LiLa2FeO6 (R-3), S substituting for O, 8.33% S; DFT-r2SCAN (remark: not the ground state); total spin magnetic moment of the cell 6 μ_B; maximum local spin moment 2.476 μ_B
La2PoH4 (R-3m, no. 166), neutral H vacancy (V_{H}) (10-fold site), periodic cell with 49 atoms; r2SCAN+rVV10; total spin magnetic moment of the cell 1 μ_B; maximum local spin moment 0.057 μ_B
GaAl3P3As (Amm2, no. 38), neutral Ga-on-As antisite defect (Ga_{As}), periodic cell with 32 atoms; DFT (LDA) (remark: doubtful: the moment doesn't fit the electron count, so bands are partly filled on this k-mesh); total spin magnetic moment of the cell 0.581 μ_B; maximum local spin moment 0.072 μ_B
trivanadium heptoxide (Pmmn, no. 59), neutral vanadium vacancy (Vac_{V}) (7-fold site), periodic cell with 40 atoms; rVV10; total spin magnetic moment of the cell 1 μ_B
MnCo7 (Fm-3m), neutral C interstitial, 32-atom cell; r2SCAN+rVV10 (remark: doubtful); total spin magnetic moment of the cell 61.71 μ_B
Mg4HfSnO8 (F-43m, no. 216), In at the Sn position (In_{Sn}), substitution level 1/4; DFT-HSE06; total spin magnetic moment of the cell 1 μ_B
Ba3Y4O9 (R3, no. 146), Pt at the Y position (Pt_{Y}) (site 2 of 4), substitution level 1/8; DFT-PBEsol; total spin magnetic moment of the cell 1 μ_B; maximum local spin moment 0.402 μ_B
NiPtO3 (R-3, no. 148), Cl at the O position (Cl_{O}), substitution level 1/24; r2SCAN+rVV10 (remark: not the ground state); total spin magnetic moment of the cell 15 μ_B; maximum local spin moment 1.637 μ_B